Formula & Symmetry & Theory & B$_0$ [GPa] \\
\hline
tetragonal DyPt2Si2 & P4/nmm, tetragonal & DFT (r2SCAN) & 169 \\
Sc$_3$Au$_2$In$_3$ & No. 189 & DFT (r2SCAN) & 90 \\